First-principles data

SOGGA gives Cu4P (I4/m) (on the lattice of Cu4As) a calculated energy gap of 0.00 eV.
r²SCAN+rVV10 predicts that CdGe2As2 (R-3m) has a calculated energy gap of 0.00 eV.
DFT-HSE06 gives Zn2Ni3Ba (P6/mmm) a calculated energy gap of 0.00 eV.
DFT-HSE06 gives dimanganese arsenide (P4/nmm) (constrained to the Mn2Sb lattice) a calculated energy gap of 0.00 eV.
DFT-HSE06 gives SnGeSi4 (P3m1) (at 4 gigapascals) a calculated energy gap of 0.58 eV.
DFT-HSE06 predicts that hexagonal SnFe3 (shear strain of +3.6% between the [11-20] and [0001] directions) has a calculated energy gap of 0.00 eV.
DFT-HSE06 gives InCdMoF6 (P312) a calculated energy gap of 3.06 eV.
rMGGAC predicts that Au3Na2KP2 (R-3m) has a calculated energy gap of 0.72 eV.
B3PW91 gives ZnCd2MgSSe3 (Pm) a calculated energy gap of 2.21 eV.
mBEEF gives Pd5Cu (P-62m) a calculated energy gap of 0.00 eV.
DFT-HSE06 predicts that TiSnS2Se2 (P3m1) (at 6 gigapascals) has a calculated energy gap of 0.40 eV.
DFT-HSE06 gives WZrN (Imma) (constrained to the TiWN lattice) a calculated energy gap of 0.00 eV.